Computed values

Ge3N4 (P31c), As on Ge's site, site 6c at 0.08 0.51 0, in equilibrium with the phases into which the crystal would decompose | r2SCAN with HSE06 band edges (remark: further charges may be stable) | charge-state +1 formation energy (EF at the VB maximum): -0.13 eV | charge-state -1 formation energy (EF at the VB maximum): 6.25 eV
orthorhombic Mg2VN3 (Cmc21), oxygen substituting for nitrogen (O_{N}), Wyckoff position 8b at (0.15, 0.18, 0.58), most favourable chemical potential limit for the defect | r2SCAN with HSE06 band edges (remark: further charges may be stable) | charge-state +1 formation energy (EF at the VB maximum): -1.31 eV | charge-state 0 formation energy (EF at the VB maximum): 0.98 eV
rhombohedral Sr3ZnPdO6 (R-3c), hydrogen interstitial defect (H_{i}), optimal growth conditions for forming the defect | r2SCAN with HSE06 band edges | charge-state +1 formation energy (EF at the VB maximum): -0.75 eV | charge-state 0 formation energy (EF at the VB maximum): 1.72 eV | charge-state -1 formation energy (EF at the VB maximum): 4.71 eV
orthorhombic ordered Mg0.5Zn0.5Se (Pmn21), aluminum substituting for zinc (Al_{Zn}), optimal growth conditions for forming the defect | r2SCAN+rVV10 with HSE06 band edges | charge-state +1 formation energy (EF at the VB maximum): -1.82 eV | charge-state 0 formation energy (EF at the VB maximum): 1.15 eV | charge-state -1 formation energy (EF at the VB maximum): 4.45 eV